{"formula": "Hf1 Mg1 S6 Sc2", "sg": "#146", "xc": "DFT (r2SCAN)", "stiffness matrix element C11 [GPa]": 132, "stiffness matrix element C12 [GPa]": 63.3, "stiffness matrix element C13 [GPa]": 57.9, "stiffness matrix element C33 [GPa]": 134, "stiffness matrix element C44 [GPa]": 41.2, "stiffness matrix element C14 [GPa]": -1.9}
{"formula": "Cu1 Y8 Zn2", "sg": "#12", "xc": "DFT (r2SCAN)", "stiffness matrix element C46 [GPa]": 2.1}
{"formula": "Er7Au2Te2", "sg": "C2/m", "xc": "DFT (r2SCAN)", "stiffness matrix element C46 [GPa]": 3.3}
{"formula": "B2 Co1 Fe2", "sg": "#71", "xc": "DFT (r2SCAN)", "stiffness matrix element C44 [GPa]": 84.7, "stiffness matrix element C55 [GPa]": 164, "stiffness matrix element C66 [GPa]": 184}